Calculated properties

rev-vdW-DF2 gives the band of the symmetric Ge-Si stretch of Si bonded to two Cl and two Ge (mixed with the symmetric Si-Cl stretch of Cl bonded to Si; one mode per cell) at the reacting site after the step SiCl2(g) → SiCl2* (at the two atoms of one dimer (bare Ge and bare Ge)) on otherwise H-terminated Si(001)-2×1 (2.4 nm² per periodic cell) (remark: the product may have lower forms; less sure, as it couples to atoms that were held) a harm. freq. of 285 1/cm.